DFT results

DFT-r2SCAN run on Mg3Au6Cd (P21/m) finished: shear modulus = 26 GPa, elastic modulus (E) = 71 GPa
DFT-r2SCAN run on SrAgAs (P63/mmc) finished: shear modulus = 35 GPa, elastic modulus (E) = 87 GPa
DFT-PBEsol run on B27 TiSi finished: shear modulus = 105 GPa, elastic modulus (E) = 258 GPa [measured: Young's modulus 214.84 GPa]
DFT-r2SCAN run on CuSmS2 (P21/c, no. 14) finished: shear modulus = 44 GPa, elastic modulus (E) = 112 GPa
DFT-PBEsol run on V7Ti (R-3m, no. 166) finished: shear modulus = 42 GPa, elastic modulus (E) = 118 GPa
r2SCAN+rVV10 run on AgIrSc2 (Fm-3m, no. 225) finished: shear modulus = 41 GPa, elastic modulus (E) = 112 GPa
r2SCAN+rVV10 run on SnBeCu2Te4 (Pc, no. 7) finished: shear modulus = 28 GPa, elastic modulus (E) = 71 GPa
r2SCAN+rVV10 run on GdKTe2 (R-3m, no. 166) finished: shear modulus = 20 GPa, elastic modulus (E) = 49 GPa